[ωB97X-D3(BJ)] transition state for the gas-phase protolysis reaction Nb(OH)₂Cl₃ + H₂O → Nb(OH)₃Cl₂ + HCl, singlet path: Nb-Cl distance (breaking bond) = 2.88 Å, Nb-Cl Mayer bond order (breaking bond) = 0.40, H-O distance (breaking bond) = 1.45 Å, H-O Mayer bond order (breaking bond) = 0.22, Nb-O distance (forming bond) = 2.04 Å, Nb-O Mayer bond order (forming bond) = 0.74
[HSE06] sapphire (Al₂O₃), substitutional Os impurity at the Al site (Os(Al)), charge +1, spin 1, about C1 symmetry, nucleus: O with 3 Al at 1.88 to 2.07 Å and 1 Os at 2.00 Å, 2.0 Å from the atom with the most spin (remark: not fully relaxed): net p spin on the atom (in its PAW sphere) = 0.027 electrons
[HSE06 band edges on the r2SCAN+rVV10 line-up] short-circuited Pt(111)/wurtzite Al₀.₆₇Sc₀.₃₃N(0001)/Pt(111) capacitor, 8 cation planes thick, ordered alloy with zigzag chains of the rarer cation, fcc Pt strained to fit the film, abrupt single-domain model, with Sc in place of all the outermost cations at its top interface, polarized toward the top interface (remark: this method missed its lab check): electron barrier (interface that the polarization points away from) = 2.30 eV, electron barrier (interface that the polarization points toward) = 3.41 eV, hole barrier (interface that the polarization points away from) = 2.02 eV, hole barrier (interface that the polarization points toward) = 0.91 eV
[r2SCAN ΔSCF] ZnSe, Li–vacancy complex (Li(Zn)–V(Se)), charge +1, atom: Li with 3 Se at 2.42 Å, part of the defect (remark: such values missed their lab check, which had only other elements): core-level Li 1s binding-energy shift (relative to Li on Zn's site at charge -1) = 1.38 eV, initial-state part of the Li 1s shift (relative to Li on Zn's site at charge -1) = 1.24 eV, final-state (screening) part of the Li 1s shift (relative to Li on Zn's site at charge -1) = 0.14 eV